Simulation summary

- Mg₂GeO₂S₂ (Cm), +2.4% biaxial strain in the (001) plane, other dimensions held: PBEsol directionally averaged hole effective mass (harmonic mean) 0.711 m_e, strain energy Es 7.627 meV/atom, average in-plane stress (tensile positive) 3.343 GPa
- BaSrHf2O6 (P4/mmm), +4.5% shear strain between [001] and [110]: r2SCAN (remark: doubtful) directionally averaged hole effective mass (harmonic mean) 1.353 m_e
- ZnCd₂Cl₆ (P3̄m1), +1.5% uniaxial strain along [11-20]: PBE+D4 (remark: doubtful) directionally averaged hole effective mass (harmonic mean) 1.647 m_e
- HfTi2SiO8 (P2/m): PBEsol directionally averaged hole effective mass (harmonic mean) 1.805 m_e
- ZrHfSn₂O₆ (R3m): TASK directionally averaged hole effective mass (harmonic mean) 0.880 m_e
- Ga₂InP₃ (Cm), +0.75% uniaxial strain along [100]: r2SCAN directionally averaged hole effective mass (harmonic mean) 0.282 m_e
- HfSiC₂ (P6₃mc): PBE (remark: doubtful) directionally averaged hole effective mass (harmonic mean) 1.272 m_e
- Sc4Al3N7 (R-3m), -3% biaxial strain in the (0001) plane: r2SCAN directionally averaged hole effective mass (harmonic mean) 0.503 m_e, strain energy Es 35.16 meV/atom, average in-plane stress (tensile positive) -19.26 GPa
- In₂Zn₃Si₃N₈ (Pm), -0.5% uniaxial strain along [100]: LDA directionally averaged hole effective mass (harmonic mean) 0.822 m_e
- HfAl₂CaO₆ (P4/mmm), at 6 GPa: PBE directionally averaged hole effective mass (harmonic mean) 0.811 m_e
- ScInO₃ (P6₃/mmc): rev-vdW-DF2 (remark: doubtful) directionally averaged hole effective mass (harmonic mean) 0.697 m_e
- LiBiO3 (R-3c): r2SCAN (remark: doubtful) directionally averaged hole effective mass (harmonic mean) 2.688 m_e
- AlSc₂N₃ (C2/m): LDA directionally averaged hole effective mass (harmonic mean) 0.401 m_e
- LiPO₃ (R3m): r2SCAN+D3(BJ) directionally averaged hole effective mass (harmonic mean) 2.221 m_e
- V₆Na₃N₁₁ (P4bm), +2.4% biaxial strain in the (100) plane: r2SCAN directionally averaged hole effective mass (harmonic mean) 1.754 m_e, strain energy Es 5.055 meV/atom, average in-plane stress (tensile positive) 2.459 GPa
- SnMgLa₂O₆ (P4/mmm): PBEsol (remark: doubtful) directionally averaged hole effective mass (harmonic mean) 1.143 m_e
- TiO₂ (P3₂21), on the lattice of SnO2: LAK directionally averaged hole effective mass (harmonic mean) 2.095 m_e; vs measured: unstrained TiO2 (anatase, I41/amd): hole mass = 0.8 m_e
- W₄S₅Se₃ (P3m1), -1% biaxial strain in the (0001) plane: vdW-DF-cx directionally averaged hole effective mass (harmonic mean) 0.910 m_e
- Sb₂SeTe₂, freestanding sheet: r2SCAN directionally averaged hole effective mass (harmonic mean) 0.298 m_e
- AlH3 (R-3c): LDA directionally averaged hole effective mass (harmonic mean) 1.162 m_e
- Ag₂AlBZrO₆ (R3m): SCAN directionally averaged hole effective mass (harmonic mean) 3.181 m_e
- NbTaNa₂O₆ (R3̄), -3% uniaxial strain along [0001]: PBE (remark: doubtful) directionally averaged hole effective mass (harmonic mean) 3.233 m_e
- α-Si₃N₄, -3% biaxial strain in the (0001) plane, other dimensions held: GFN1-xTB (tight binding) (remark: doubtful) directionally averaged hole effective mass (harmonic mean) 2.605 m_e
- monoclinic AlNbO4 (C2/m): PBE (remark: doubtful) directionally averaged hole effective mass (harmonic mean) 3.100 m_e
- defect chalcopyrite Ga₂HgSe₄ (I4̄), -2% biaxial strain in the (110) plane: r2SCAN directionally averaged hole effective mass (harmonic mean) 0.285 m_e, strain energy Es 5.421 meV/atom, average in-plane stress (tensile positive) -1.619 GPa
- Zr₂ScNaO₆ (Pmm2): PBEsol directionally averaged hole effective mass (harmonic mean) 1.880 m_e
- Ga3AlP3As (Cm), +1.5% uniaxial strain along [010]: r2SCAN+rVV10 directionally averaged hole effective mass (harmonic mean) 0.227 m_e
- MoSSe (P-6m2), -1.5% uniaxial strain along [11-20], other dimensions held: GFN1-xTB (tight binding) (remark: doubtful) directionally averaged hole effective mass (harmonic mean) 1.479 m_e
- CdSnS2 (R3m), +1.5% uniaxial strain along [1-100], other dimensions held: r2SCAN+rVV10 directionally averaged hole effective mass (harmonic mean) 0.531 m_e, strain energy Es 0.702 meV/atom, uniaxial normal stress (compression negative) 0.746 GPa
- ScIn₂BN₄ (Cm): LDA directionally averaged hole effective mass (harmonic mean) 0.305 m_e
- Li₆TeO₆ (R3̄), +3.6% biaxial strain in the (0001) plane: PBEsol (remark: doubtful) directionally averaged hole effective mass (harmonic mean) 6.901 m_e
- Ba3ZrSn2O9 (Pmm2), on the lattice of Ba3ZrTi2O9: PBEsol (remark: doubtful) directionally averaged hole effective mass (harmonic mean) 1.134 m_e